| crystal | symmetry | system | method | remark | result |
|---|---|---|---|---|---|
| Ag₂HgGeS₂Te₂ | C2 | - | DFT (r2SCAN) | - | shear modulus (Hill average) 14.27 GPa; Young's modulus (Hill average) 38.55 GPa; Poisson's ratio (Hill average) 0.351; longitudinal speed of sound in a polycrystal 3.165 km/s; transverse speed of sound in a polycrystal 1.518 km/s; elastic Debye temperature 169.2 K |
| RuRh₄ | R-3m | (10-11) surface, 4.6 Å film | hybrid DFT (HSE06) | - | work function 5.1 eV |
| Ti₂Nb₂Ge₇Si | C2 | neutral antisite Ge on the Nb sublattice (GeNb) (next to 9 Ge and 1 Si), 24-atom cell, from the pure elements | DFT (PBEsol) | - | defect formation energy 3.5 eV |
| WTe2 | P-6m2 | sheet, 3 layers | hybrid DFT (HSE06) | - | ionization potential 4.9 eV |
| Sc₂Zn₂Sn | P4/mbm | neutral vacancy on the Sc sublattice (VSc), 30-atom cell | HSE12s | - | density of states within about 0.4 eV of the Fermi level 0.432 states/eV per atom |
| Al7PSb6 | I-4m2 | neutral P-on-Al antisite (site 1 of 4), 28-atom cell, from the pure elements | MACE-MPA-0 (machine-learned potential) | - | defect formation energy 1.5 eV |
| LuZn₂ | Imma | (110) surface, 3.7 Å film | hybrid DFT (HSE06) | doubtful: it includes the strain energy of another functional's geometry | surface energy 1.4 J/m² |
| CaFeNiAs₂ | I-4m2 | (100) surface, 6.0 Å film | WC | not the ground state | net moment 0.5 μB per atom |